DFT results

At the a photovoltaic cell's simulation (drift-diffusion, with HSE06's gap and AMSET on r2SCAN's bands) level, ordered Mg0.5Zn0.5Te (I-42d) (light: 450, lifetime: 1, gap: HSE06, bands: semilocal) shows a power conversion efficiency under 450 nm laser illumination of 61.8 %, a PV cell open circuit voltage under laser light (λ = 450 nm) of 2.01 V, a Jsc/Pin (450 nm laser) of 359 mA/W and a PV cell fill factor under monochromatic laser light at 450 nm of 86 %.
At the r²SCAN level, strontium yttrium silicide (Sr3Y2Si3) (Cmce) (remark: the magnetic order is undecided) shows a net magnetic moment μ of 0.10 μ_B/atom.
At the r2SCAN+rVV10 level, praseodymium zirconium chloride (PrZrCl7) (P21) shows an atomic volume of 27.4 Å³ per atom.
At the r²SCAN level, ruthenium copper silicide (RuCu3Si3) (P-3m1) shows a formation enthalpy of -0.09 eV/atom.
At the r²SCAN level, silver scandium molybdenum oxide (AgScMoO5) (Pca21) shows a calculated density of 5.37 g cm⁻³, a decomposition energy ΔEd (compound minus competing phases) of 42 meV atom⁻¹ and an atomisation energy per atom of 5.63 eV/atom.
At the r²SCAN level, Mg2Hf3Ta2N8H2 (Fmmm) shows a shear modulus μ of 156.2 GPa and a Young's modulus (Y) of 383 GPa.
At the r2SCAN+U level, nickel vanadium fluoride (NiVF4) (P21212) shows a formation enthalpy of -2.64 eV/atom.
According to r²SCAN, yttrium palladium oxide (Y2Pd2O7) (Fd-3m) has a calculated density of 6.40 g cm⁻³, a decomposition energy ΔEd (compound minus competing phases) of -116 meV atom⁻¹ and an atomisation energy per atom of 5.44 eV/atom.